{"formula": "adsorbed Pt monomer on clean TaN(100) (cubic, distorted)", "case": "non-reacted adsorption configuration", "xc": "RPBE", "remark": "the same calculation in r2SCAN+rVV10 missed its lab check; a soft, vacancy-free slab, unlike the real crystal", "−E_ads, relative to the free atom (positive for stable adsorption) [eV]": 4.21}
{"formula": "Lu3SnC", "sg": "Pm-3m", "case": "r2SCAN structure", "xc": "HSE06 + Boltzmann transport with a constant relaxation time", "remark": "the same calculation in r2SCAN missed its lab check on Hall coefficients for a constant mean free path", "low-field Hall coefficient R_0 at T = 295 K [×10⁻¹⁰ m³/C]": -8.05}
{"formula": "low-density non-crystalline InGaZnO₄ (mass density 5.24 g/cm³)", "case": "O atom (bonded to 3 In; 3.85 Å from the defect) at interstitial H (charge +1; as a hydroxyl; nearest metals In at 2.8 Å, Zn at 2.9 Å, In at 3.0 Å, Zn at 3.0 Å and In at 3.1 Å)", "xc": "HSE06 on r2SCAN geometries", "remark": "such values missed their lab check; a learned potential made the glass; includes a lasting rearrangement of the glass", "C_Q (e²qQ/h) of ¹⁷O [MHz]": 6.55}
{"formula": "bare (010) surface of NiSi (space group Pnma, b < a and b < c)", "case": "surface Ni atom (bonded to 4 Si, and to Cl of the adsorbate; 0.1 Å above the adsorbate-free surface's top heavy atom; one of 2 alike) beside reacted MoCl5 (split into Cl4Mo (on Ni and Si) and Cl (on Si)), adsorbed at an areal density of 0.89/nm²", "xc": "PBEsol ΔSCF on r2SCAN+rVV10 geometries", "remark": "its lab check passed, but had no case like this; the thin slab distorts; the surface is metastable, as it has a lower form; its calibration, in a metal, may not carry over; other products may be lower", "Ni 2p3/2 core-level binding energy relative to E_F (calibrated against one experimental peak) [eV]": 852.75}
{"formula": "4H-silicon carbide", "case": "Os_Si, global-minimum configuration found for each charge state", "xc": "DFT-HSE06", "remark": "not checked against measurements", "Ω_rel at q = 0 [Å^3]": 6.1, "rate of change of formation energy with (001) in-plane biaxial tensile strain at charge 0 [meV/%]": -154, "strain derivative of the defect formation energy under uniaxial tension along [100], charge state 0 [meV/%]": -61}
{"formula": "Li2RhGa", "sg": "F-43m", "case": "r2SCAN structure", "xc": "PBEsol + Boltzmann transport with a constant mean free path", "remark": "the same calculation in r2SCAN missed its lab check; the mean Hall coefficient's sign depends on the scattering that is assumed", "low-field Hall coefficient R_0 at T = 295 K [×10⁻¹⁰ m³/C]": -0.299}
{"formula": "the reaction AlH2(Me-amd)* → AlH2* + Me-amd* on Rh(111)", "case": "Me-amd: N,N'-dimethylacetamidinate", "xc": "harmonic transition-state theory on optB88-vdW//rev-vdW-DF2", "remark": "the same calculation in rev-vdW-DF2 missed its lab check on barriers; a bond is so stretched that an adsorbate may be little more than its pieces", "log10 k_fwd (s⁻¹) at 200 °C": 3.0, "log10 k_fwd (s⁻¹) at 300 °C": 4.1, "log10 k_fwd (s⁻¹) at 400 °C": 5.0, "log10 of the reverse rate constant in s⁻¹ at 300 °C, per site at unit coverages": 11.4}
{"formula": "R3m-structured InGaZnO₄ with 7.7×10²⁰ Ti atoms per cubic centimeter in place of 6.25% of its Zn atoms", "case": "crystal with separate Ga and Zn layers, neutral dopants in a periodic supercell, undoped r2SCAN lattice parameters, without SOC", "xc": "TASK on r2SCAN geometries", "remark": "not checked against measurements", "mean energy of the fourth-lowest Ti d level in the conduction band (above the valence band edge) [eV]": 5.97, "bottom of the fourth-lowest Ti d level in the conduction band (above the valence band edge) [eV]": 5.82, "top of the fourth-lowest Ti d level in the conduction band (above the valence band edge) [eV]": 6.18, "filling of the fourth-lowest Ti d level in the conduction band [%]": 0.0, "share on Ti of the fourth-lowest Ti d level in the conduction band [%]": 40}
{"formula": "clean ruthenium (0001) surface", "case": "reaction Ru(EtCp)2 → C14H17Ru* + H* (by C-H scission; Ru(EtCp)2 = bis(ethylcyclopentadienyl)ruthenium) at a full inhibitor layer of 1-hexyne (bound by BuCCH → C6H9* + ½ H2; 6.3 per nm²), less one molecule per cell,, surface cell area 1.57 nm², p = 10 Pa", "xc": "transition-state theory on rev-vdW-DF2//r2SCAN+rVV10", "remark": "not checked against measurements; with estimated vibrations", "Arrhenius activation energy of the reaction from the adsorbed state at 250 °C [eV]": 2.58, "log10[k(250 °C)/s⁻¹] for the adsorbed precursor state reacting": -12.0, "base-10 logarithm of the reverse rate coefficient in s⁻¹ at 250 °C": 11.9, "log10 of the reaction probability per impingement at T = 250 °C": -26.0}
{"formula": "a (001) superlattice of rutile TiO2 and HfO2", "case": "1 and 3 cation planes in turn, stress-free, space group Cmmm, the ideal rutile cell's axes a ≤ b, single domain at 0 K and fixed strain", "xc": "r2SCAN+rVV10 with its own Born charges and ε∞", "remark": "this method missed its lab check; undoped rutile TiO2 comes out much too soft", "ε_a(0)": 40.4, "static dielectric tensor component ε_bb": 40.4, "static dielectric constant along c": 50.5}
{"formula": "In-Ga-Zn oxide (amorphous, 2:2:1 metal atomic ratio)", "case": "O atom (bonded to 1 In, 1 Ga and 2 Zn at 1.87 to 2.33 Å), quenched structure 6, no defects", "xc": "HSE06 on r2SCAN geometries", "remark": "such values missed their lab check; a learned potential made the glass", "C_Q (e²qQ/h) of ¹⁷O [MHz]": 4.25}
{"formula": "ligand exchange reaction [Pd(NH₃)₃(H₂O)]²⁺ + NH₃ → [Pd(NH₃)₄]²⁺ + H₂O in water", "xc": "ωB97M-V/C-PCM//B3LYP-D4 with no outer waters", "remark": "the same calculation in ωB97M-V/SMD missed its lab check", "log₁₀ K_bind (25 °C)": 9.5}
{"formula": "reaction Ir(MeCp)(cod)* + O* → Ir(cod)* + cyclo[C(CH3)(O)CHCHCHCH]* on Ir(111)", "case": "cod: 1,5-cyclooctadiene", "xc": "rev-vdW-DF2", "remark": "this method puts whole depositions too far uphill", "energy of reaction with all species adsorbed separately [eV]": -2.44}
{"formula": "clean RuAl(110) surface", "case": "Si atom (bonded to 3 H and N) of intact adsorbed SiH3(NEt2), adsorbed at an areal density of 1.00/nm²", "xc": "r2SCAN ΔSCF on r2SCAN+rVV10 geometries", "remark": "not checked against measurements; at best metastable, as a reacted form is lower", "initial-state part of the Si 2p3/2 shift (relative to Si bonded to 3 H and N in gaseous SiH3(NEt2), after adding the adsorbate-free surface's work function) [eV]": 1.02}
{"formula": "F on O's site in amorphous In-Ga-Zn oxide (In:Ga:Zn = 1:3:2)", "case": "at an O site originally bonded to Ga at 1.82 Å, Ga at 1.83 Å, Zn at 1.99 Å, Fermi level at the conduction band minimum, against ½F2 and ½O2", "xc": "HSE06 (relaxed in HSE06)", "remark": "a learned potential made the glass; not checked against measurements; one site in one model", "formation energy in charge state +1 [eV]": 0.13}
{"formula": "TS of the ligand exchange BCl₃(g) + Al(C₂H₅)₃(g) → BCl₂CH₂CH₃(g) + Al(C₂H₅)₂Cl(g)", "case": "singlet PES", "xc": "ωB97X-D3(BJ)", "magnitude of the imaginary vibrational frequency [cm-1]": 252, "sum of Hirshfeld atomic charges Σq over the fragment from reactant 1 [e]": 0.14}
{"formula": "lone In atom on free-standing defective graphene with a two-atom vacancy", "xc": "RPBE on r2SCAN+rVV10 geometries", "remark": "the same calculation in r2SCAN+rVV10 missed its lab check", "depth of the deepest binding site below the free-atom energy (positive if bound) [eV]": 0.71, "transition-state energy for penetration relative to the free atom [eV]": -0.18, "most favourable site energy, adatom on the perfect sheet taken as zero [eV]": -0.35, "saddle-point energy for permeation through the sheet, relative to an adatom on the pristine sheet [eV]": 0.19}
{"formula": "LaSn₂", "sg": "Cmmm, No. 65", "case": "structure optimized with r2SCAN, axes chosen so that b > c > a", "xc": "DFT-r2SCAN", "resistivity–mean free path product for transport along a, constant-λ approximation [×10⁻¹⁶ Ω m²]": 15.0, "ρ₀λ product along b (constant mean free path approximation) [×10⁻¹⁶ Ω m²]": 28.5, "ρ₀λ product along c (constant mean free path approximation) [×10⁻¹⁶ Ω m²]": 19.5, "ρλ product (constant mean free path, from the direction-averaged conductivity) [×10⁻¹⁶ Ω m²]": 19.6}
{"formula": "alpha-quartz SiO₂(0001) bearing 9.7 geminal silanol groups per square nanometer", "case": "Hf atom (in C12H33HfN4; bonded to 4 N, and to O of the surface) of reacted Hf(NEtMe)4 (turned into C12H33HfN4 (with H from the slab, on O)), adsorbed at an areal density of 0.70/nm²", "xc": "PBEsol ΔSCF on r2SCAN+rVV10 geometries", "remark": "its lab check passed, but had no case like this; its calibration, in a metal, may not carry over; other products may be lower; less sure for a transition metal in a compound", "Hf 4f7/2 XPS peak position on a binding-energy scale zeroed at the adsorbate-free surface's vacuum level and calibrated with one measured line [eV]": 20.28}
{"formula": "gas-phase reaction Cu2Cl2 → 2 CuCl", "xc": "PBE0-D3(BJ)", "remark": "not checked against measurements", "dissociation enthalpy (T = 298 K) [kJ/mol]": 208.7, "molar reaction entropy at 298 K, 1 bar [J/(mol K)]": 139}
{"formula": "Zr3Rh5", "sg": "Cmcm", "case": "r2SCAN structure, axes b < c < a", "xc": "DFT-r2SCAN", "Sharvin conductance per unit area through the (111) plane [×10¹⁵ S/m²]": 0.299}
{"formula": "amorphous Al₂O₃ surface with an OH density of 7.2 nm⁻²", "case": "reaction O-H* + MoO2Cl2 → O-MoO2Cl* + HCl at a full inhibitor layer of HCOOH (bound by HCOOH + OH* → CHO2* + H2O; 4.5 per nm²), less one molecule per cell,, surface cell area 1.11 nm², p = 10 Pa", "xc": "transition-state theory on ωB97M-V//r2SCAN+rVV10", "remark": "not checked against measurements; an unconfirmed saddle; one patch of a glass that a learned potential made; the slab has a lower form; with estimated vibrations", "common logarithm of the net per-site reaction rate in s⁻¹ at 250 °C, competition from other reactions ignored": -4.4, "common logarithm of the net per-site reaction rate in s⁻¹ at 400 °C, competition from other reactions ignored": -3.5, "common logarithm of the net per-site reaction rate in s⁻¹ at 550 °C, competition from other reactions ignored": -2.9}
{"formula": "the gas-phase dissociative electron attachment e⁻ + MoF(OH) → MoF + OH⁻", "xc": "r2SCAN-D4//ωB97X-D3(BJ)", "remark": "not checked against measurements", "thermochemical threshold E_th(0 K) [eV]": 2.50}
{"formula": "free-standing (001) slab of polar orthorhombic (Pca21) Hf₀.₅Zr₀.₅O₂ with 6 cation layers", "case": "polar axis c, Hf and Zr in alternate planes, 1×2 cell, with 2 × (OH⁻ added on the positive face and H⁺ added on the negative face), doped with 1 La for Hf and 1 interstitial H per 53 Å² cell, dopants in the outermost cation layer at the polarization's positive face", "xc": "PBEsol on r2SCAN+rVV10 geometries", "remark": "not checked against measurements; sensitive to the arrangement of H", "dopant-induced shift in the vacuum-level step ΔE_vac (P+ surface minus P− surface) [eV]": -0.54}
{"formula": "polar orthorhombic (Pca21) Hf0.5Zr0.5O2 with Ni on 6.25% of the cation sites and compensating vacancies on 3.12% of the O sites", "case": "stress-free, one quasi-random Hf15Zr15Ni2O62 cell", "xc": "DFT (LDA)", "remark": "not checked against measurements", "calculated energy gap (counting any defect levels) [eV]": 0.57}
{"formula": "In-Ga-Zn oxide (amorphous, 10:1:1 metal atomic ratio)", "case": "In atom (bonded to 6 O; to 5 O without the defect; 3.85 Å from the defect) at an O vacancy holding one H (charge -1; as H on metal; the missing O was bonded to 3 In; nearest metals In at 2.1 Å, In at 2.2 Å, In at 2.3 Å, In at 2.6 Å and In at 3.6 Å)", "xc": "DFT-r2SCAN", "remark": "not checked against measurements; a learned potential made the glass; it may ionize in a larger cell; metals trap two of the electrons, and in HSE06 such forms are almost never as stable as charge +1; without the cell's charged background, about 0.2 eV higher per unit of positive charge; with the core hole its sign may differ", "In 1s BE shift (initial state only) vs. mean In BE of the defect-free film [eV]": -0.50, "initial-state contribution to the In 1s binding energy shift, referenced to the same atom with no defect present [eV]": -0.57}
{"formula": "H₂_ad → 2 H_ad on Mo(110) with a preadsorbed Cl layer of 8.9 atoms nm⁻²", "case": "A = 1.12 nm²", "xc": "harmonic transition-state theory on optB88-vdW//rev-vdW-DF2", "remark": "the same calculation in rev-vdW-DF2 missed its lab check on clean surfaces' barriers; the layer rearranges into a higher form than its reference, and a lower one may exist", "log10 of the reverse rate constant in s⁻¹ at 300 °C, per site at unit coverages": 5.8}
{"formula": "gas-phase reaction SiF3(NHMe) → SiF3 + NHMe", "xc": "a collision-limit estimate on CCSD(T)//PBE0-D3(BJ)", "remark": "not checked against measurements", "upper-limit estimate of log10(k_∞ / s⁻¹) at T = 200 °C": -33.2, "upper-limit estimate of log10(k_∞ / s⁻¹) at T = 300 °C": -24.1, "upper-limit estimate of log10(k_∞ / s⁻¹) at T = 400 °C": -17.8}
{"formula": "amorphous In-Ga-Zn oxide (In:Ga:Zn = 2:1:1)", "case": "99 O atoms, defect-free, quenched sample 5", "xc": "DFT-r2SCAN", "remark": "such values missed their lab check; a learned potential made the glass", "absolute oxygen-17 quadrupolar coupling C_Q averaged over all oxygen atoms [MHz]": 3.79, "site-averaged magnitude of the ¹⁷O NMR quadrupolar coupling C_Q (56 sites with 3 metal atoms in the first coordination shell) [MHz]": 4.79, "site-averaged magnitude of the ¹⁷O NMR quadrupolar coupling C_Q (42 sites with 4 metal atoms in the first coordination shell) [MHz]": 2.41}
{"formula": "In-Ga-Zn oxide (amorphous, 2:1:2 metal atomic ratio)", "case": "Zn atom (bonded to 4 O; 3.93 Å from the defect) at interstitial H (charge -1; as H on metal; nearest metals Zn at 1.5 Å, Zn at 1.9 Å, Zn at 2.3 Å, In at 2.7 Å and Zn at 3.3 Å)", "xc": "DFT-r2SCAN", "remark": "such values missed their lab check; a learned potential made the glass; usually not the lowest form at this charge; includes a lasting rearrangement of the glass", "⁶⁷Zn NQCC (C_Q) [MHz]": -10.7, "EFG asymmetry parameter η": 0.64}
{"formula": "single interstitial Au atom in a-Ru₅₀Ta₅₀", "case": "starting positions at the largest voids, after relaxation, mean over sites", "xc": "DFT-r2SCAN", "remark": "a learned potential made the glass", "Bader effective charge of Au at its stable site, positive for electron loss [e]": -1.09, "Bader volume of Au at its equilibrium site [Å^3]": 19.7, "μ(Au) at the equilibrium site [μB]": 0.0, "shortest Au–X distance (X = any atom), relaxed geometry [angstrom]": 2.62}
{"formula": "MgO", "sg": "Fm-3m", "case": "N on O's site, charge -1, no free-carrier scattering", "xc": "PBEsol (partly with r2SCAN force constants) + T-matrix and Boltzmann transport", "remark": "the same calculation in r2SCAN missed its lab check on dopants that give free carriers; the defect's scattering is probably a little low", "defect concentration for a 10% reduction in lattice thermal conductivity at 300 K [cm^-3]": 2e+20}